Calculated properties

* CaYMg2Sn2Bi2 [P4mm]: DFT (r2SCAN) modulus of rigidity (G) 30 GPa, Young's modulus (Y) 72 GPa
* MnAl4As2P2Se [Imm2]: hybrid DFT (HSE06) atomic volume 22.4 Å^3/atom
* PtZr2Se6 [P-31m]: hybrid DFT (HSE06) calculated lowest direct bandgap 1.43 eV
* Be2GeO4 [I-42d]: hybrid DFT (HSE06) calculated lowest direct bandgap 6.00 eV